Calculated properties

Task: estimate the HSE06 on r2SCAN geometries result for a Ga atom (neighbours O at 1.83, 1.92 and 1.92 Å; H at 1.53 Å; nearest metal Ga at 2.73 Å; 1.53 Å from the defect) at interstitial H (charge -1; as H on metal; nearest metals Ga at 1.5 Å, Ga at 2.5 Å, Zn at 2.8 Å, Ga at 3.3 Å and Ga at 3.4 Å) in low-density non-crystalline InGaZnO$_4$ (mass density 5.53 g/cm³) (remark: such values missed their lab check; a learned potential made the glass; usually not the lowest form at this charge; includes a lasting rearrangement of the glass).
Answer: quadrupole coupling C_Q of ⁷¹Ga 30.1 MHz and field-gradient asymmetry η 0.85

Q: What does HSE06 on r2SCAN geometries give for a Ga atom (bonded to 5 O; 3.43 Å from the defect) at an O vacancy holding one H (charge -1; as H on metal; the missing O was bonded to 3 Ga; nearest metals Ga at 1.7 Å, Ga at 1.8 Å, Ga at 2.5 Å, Ga at 3.0 Å and Ga at 3.7 Å) in amorphous Ga$_2$O$_3$ (a-Ga$_2$O$_3$) (remark: such values missed their lab check; a learned potential made the glass; metals trap two of the electrons, and in HSE06 such forms are almost never as stable as charge +1)?
A: The quadrupole coupling C_Q of ⁷¹Ga is -19.5 MHz.